Calculated properties

| Crystal | Symmetry | Case | Functional | Result |
|---|---|---|---|---|
| InSc2S | - | (11-20) thin film, about 9 Å thick (on the ordered crystal's own axes), with O for the outermost S | DFT-HSE06 | density of states within about 0.2 eV of the Fermi level 0.478 states/eV per atom |
| cubic barium sulfide | F-43m | - | BEEF-vdW | shear modulus (Hill average) 4.04 GPa; Young's modulus (Hill average) 11.55 GPa; elastic constant C11 28.87 GPa; elastic constant C12 25.71 GPa; elastic constant C44 7.44 GPa; Poisson's ratio (Hill average) 0.428 |
| Zr3Se2 | I4/mmm | C substituting for Se, 3.85% C | DFT-r2SCAN | density of states within about 0.4 eV of the Fermi level 0.463 states/eV per atom |
| tetragonal ordered Hf0.5Ti1.5P | I4mm | neutral phosphorus vacancy (V_P) (next to 1 Hf and 8 Ti), 30-atom cell, from the pure elements | SevenNet-l3i5 (machine-learned potential) | formation energy 4.26 eV |